Calculated properties

VW4Mo in C2/m
functional: r2SCAN meta-GGA
free-carrier plasma frequency: 6.42 eV
v_F,rms: 7.91 ×10⁵ m/s
product of resistivity and mean free path: 10.2 ×10⁻¹⁶ Ω m²
lowest free-carrier plasma energy: 6.29 eV
ħω_p (max): 6.51 eV
electrical resistivity times electron mean free path (ρ·λ) for transport along the best axis: 9.79 ×10⁻¹⁶ Ω m²